crystal	symmetry	case	method	result
Hg3As4O12I2	P-1	start: r²SCAN	GW (G0W0@r²SCAN)	calculated energy gap 3.04 eV
CdIn3SbTe4	Pa-3, No. 205	-	r²SCAN+rVV10	net magnetic moment μ 0.00 μ_B/atom